[one-shot HSE06 on r2SCAN+rVV10 orbitals and geometries] freestanding (100)-oriented tetragonal ZrO2 (P42/nmc) thin film with a thickness of 8 cation layers, indexed on a 3.6 × 3.6 × 5.2 Å cell, with 3 H2O taken up on each face per 37 Å² cell (remark: not checked against measurements; some molecules are loosely bound and turn easily; sensitive to the arrangement of H; the k-mesh can miss a band edge): mean ionization potential (IP) of the top and bottom surfaces = 7.26 eV, mean of the top- and bottom-surface EAs = 1.48 eV, theoretical E_gap (counting any surface states) = 5.78 eV
[r2SCAN+rVV10] a free-standing (011) film of 6 cation layers cut from polar orthorhombic (Pca21) Hf0.5Zr0.5O2, polar axis c, Hf and Zr in alternate planes, with 3 H2O taken up on each face and 1 × (H⁺ taken off on the positive face and H⁺ added on the negative face) per 37 Å² cell (remark: not checked against measurements; some molecules are loosely bound and turn easily; sensitive to the arrangement of H; the k-mesh can miss a band edge): ionization potential (IP) on the positive-polarization side = 6.50 eV, E_vac − E_VBM at the negative polar surface = 6.80 eV, EA (positive polar face) = 1.76 eV, electron affinity χ of the negatively poled surface = 2.05 eV, theoretical E_gap (counting any surface states) = 4.74 eV